DFT results

crystal & symmetry & case & method & result \\
\hline
GaNiLa2 & P4/mmm, tetragonal & - & PBEsol+SOC & average DOS within approximately ±0.2 eV of the Fermi level 0.806 states/eV per atom \\
tungsten phosphide & I41md, tetragonal & - & rSCAN & average DOS within approximately ±0.2 eV of the Fermi level 0.508 states/eV per atom; mean carrier speed at the Fermi energy 4.931 10⁵ m/s \\
Al3Co4Fe & P4/mmm, tetragonal & - & PBEsol+SOC & average DOS within approximately ±0.2 eV of the Fermi level 0.443 states/eV per atom; largest atomic spin magnetic moment 2.760 μ_B; largest orbital moment magnitude on any atom 0.051 μ_B \\
Ti2InN & R3m & on the lattice of Hf2InN & LDA & average DOS within approximately ±0.2 eV of the Fermi level 0.610 states/eV per atom; mean carrier speed at the Fermi energy 2.653 10⁵ m/s \\
Sr2Fe2OS2H2 & I4/mmm & - & TM & average DOS within approximately ±0.2 eV of the Fermi level 0.397 states/eV per atom; spin polarization near the Fermi level -17.86 %; largest atomic spin magnetic moment 3.336 μ_B \\
Ge3Pb6C & R3m, rhombohedral & - & HSE06 & average DOS within approximately ±0.2 eV of the Fermi level 0.218 states/eV per atom \\
Pb3CGe2 & I-4m2, tetragonal & - & LDA & average DOS within approximately ±0.2 eV of the Fermi level 0.295 states/eV per atom; G_H 28.88 GPa; Young's modulus (Voigt–Reuss–Hill average) 74.57 GPa; elastic stiffness c11 97.59 GPa; elastic stiffness c12 38.29 GPa; elastic stiffness c13 44.37 GPa \\
TiRuW2N4 & Amm2 & - & r2SCAN & average DOS within approximately ±0.2 eV of the Fermi level 0.422 states/eV per atom \\
CrNb2 & I4/mcm, tetragonal & - & r2SCAN & average DOS within approximately ±0.2 eV of the Fermi level 1.162 states/eV per atom \\
CuAg2Pt3 & P-3m1, trigonal & uniaxial [11-20] strain of -2% & HSE06 & average DOS within approximately ±0.2 eV of the Fermi level 0.309 states/eV per atom; energy relative to the unstrained structure 5.086 meV per atom; axial stress under uniaxial loading (tensile positive) -5.580 GPa \\
VKF2Cl2 & P4/mmm, tetragonal & - & r2SCAN-L & average DOS within approximately ±0.2 eV of the Fermi level 0.483 states/eV per atom; spin polarization near the Fermi level 100 %; largest atomic spin magnetic moment 1.852 μ_B \\
VRuIr6 & P4/mmm & - & HSE06 & average DOS within approximately ±0.2 eV of the Fermi level 0.631 states/eV per atom \\